Computed values

cubic cadmium selenide (space group F-43m, no. 216), cleavage on the (100) plane, split across an interplanar gap of 1.53 Å, exposing selenium on one face and cadmium on the opposite face by DFT (r2SCAN) (remark: not checked against measurements) → theoretical cohesive strength for rigid-block separation 16.1 GPa, opening displacement at peak traction 0.97 Å
β-gallium(III) oxide, Ni-on-Ga substitution (Ni_Ga), charge state +1, at the Ga site coordinated by 6 O at 1.94–2.07 Å by DFT (r2SCAN) (remark: such values missed their lab check) → initial-state O 1s BE shift vs. pristine bulk (one atom at 1.9 Å from the defect center, lower-valued of 2 distinct environments there) 0.90 eV, initial-state O 1s core-level binding energy shift relative to the pristine crystal, averaged over 5 atoms at 1.9 Å from the defect center (higher value of 2 inequivalent site types at that distance) 1.10 eV
amorphous In-Ga-O with In:Ga = 2:1, In atom (with a share of the trapped electrons; neighbours O at 2.11, 2.16, 2.31 and 2.48 Å; nearest metal Ga at 2.65 Å; 1.61 Å from the defect) at an O vacancy holding one H (charge -1; as H on metal; the missing O was bonded to 2 In and 1 Ga; nearest metals In at 1.6 Å, Ga at 1.8 Å, In at 2.2 Å, In at 3.5 Å and In at 3.5 Å) by DFT (r2SCAN) (remark: not checked against measurements; a learned potential made the glass; it may ionize in a larger cell; metals trap two of the electrons, and in HSE06 such forms are almost never as stable as charge +1; without the cell's charged background, about 0.2 eV higher per unit of positive charge; with the core hole its sign may differ) → initial-state In 1s core-level shift (CLS) from the mean In binding energy in the defect-free film 0.16 eV, initial-state In 1s core-level shift (CLS) from the same atom's binding energy in the pristine structure 0.08 eV
zinc telluride, Si-on-Te substitution (Si_Te) by hybrid DFT (HSE06) (remark: a charge may not be stable) → most positive stable charge 1 e
SiH3Cl on clean monoclinic HfO2(-111), coverage 0.76 per nm², reacted: split into SiH3 (on O) and Cl (on Hf), 1 Si-Cl bond opened by RPBE-D3//r2SCAN+rVV10 (remark: not checked against measurements; other products may be lower) → reaction energy for chemisorption from the gas, with reaction at the surface (negative = exothermic) -1.81 eV
reaction Mo(PF3)* → Mo* + PF3* on Mo/Si-terminated tetragonal MoSi2(110) by harmonic transition-state theory on optB88-vdW//rev-vdW-DF2 (remark: the same calculation in rev-vdW-DF2 missed its lab check on barriers; the saddle has no imaginary mode on a rigid slab) → log10 of the reverse rate constant in s⁻¹ at 300 °C, per site at unit coverages 11.4
ordered Hf0.5Zr0.5O2 (space group Pc, no. 7), Sr–C defect pair (Sr_Hf–C_O), -2 charge state, polar o-phase, Hf and Zr ordered on alternate (001) planes, O site with O–Hf = 2.12–2.24 Å (×2) and O–Zr = 2.15–2.26 Å (×2) by DFT (r2SCAN) (remark: such values missed their lab check, which had only other elements; the frozen core may make Hf's shifts 10 to 20% too large) → initial-state Hf 4f BE shift vs. pristine bulk (one atom, 2.6 Å from defect center) -0.96 eV
N substituting for O near the a-Al2O3/a-InGaZnO4 interface, 2.6 Å deep in the a-Al2O3 layer measured from interface 2, bonded to 2 Al by HISS (remark: one site in one model; a metastable level in HSE06; includes a wider rearrangement of the stack; not converged with the cell's size; an unsure charge correction; its depth differs with its charge; the same calculation in HSE06 missed its lab check) → (+4/+3) charge transition level above the VBM of amorphous InGaZnO4 3.40 eV
bare monoclinic ZrO2(-111), Si atom (bonded to 3 Cl and Si) of intact adsorbed Si2Cl6, coverage 0.75 per nm² by r2SCAN on r2SCAN+rVV10 geometries (remark: at best metastable, as a reacted form is lower) → ground-state partial charge on Si from Bader analysis 1.86 e, final-state partial charge on Si from Bader analysis, including the charge of the core hole 1.30 e, increase in the adsorbate's Bader electron population with the core hole (an overestimate of the charge transfer) 0.18
clean AlN(10-10) slab, reaction Si2H6(g) → SiH3* + SiH3* (dissociative adsorption; SiH3 goes to the N atom and SiH3 to the Al atom) at two top atoms that face each other across a trough (bare Al and bare N), 1.23 nm² surface cell by HSE06-D3(BJ)//r2SCAN+rVV10 (remark: its k-points omit Γ, so the gap may be too wide) → calculated E_LUMO − E_HOMO of the thin slab before the step (surface states counted) 4.17 eV, highest occupied level of the slab relative to the vacuum level before the reaction -6.33 eV, energy of the slab's lowest unoccupied state relative to the vacuum level before reaction -2.16 eV
alpha-quartz germania, Zr-on-Ge substitution (Zr_Ge) by hybrid DFT (HSE06) (remark: less sure for a partly filled d or f shell; the carriers may be the host's own; a charge may not be stable; the host's gap may be too narrow) → (+2/0) charge transition level above the VBM 0.65 eV
gaseous Cr(C6H6), name: (benzene)chromium by ωB97M-V//ωB97X-D3(BJ) (remark: not checked against measurements) → first vertical ionization energy 5.23 eV, adiabatic IE 5.02 eV, EA_v 0.01 eV, adiabatic electron affinity for forming the anion as weakly bound fragments 0.63 eV, anion VDE (anion is a weakly bound complex of fragments) 0.73 eV